{"compound": "InAlP2", "space_group": "P-4m2", "system": "Rh on In's site", "method": "r2SCAN", "d_min(Rh–P), q = +2 [Å]": 2.29, "Rh displacement from the ideal lattice site, charge state +2 [Å]": 0.02, "d_min(Rh–P), q = +1 [Å]": 2.32, "Rh displacement from the ideal lattice site, charge state +1 [Å]": 0.01}